The reaction aniline → NHPh* + H* (by N-H scission) on pristine Cu(111) (0.88 nm² cell) was studied in r2SCAN+rVV10, where its N-H distance at the transition state (a bond that the reaction breaks) equals 1.62 Å, its lower bound on the transition state's imaginary frequency equals 1073 cm-1 and its zero-point correction to the transition-state energy (relative to the separated reactants) equals -0.26 eV.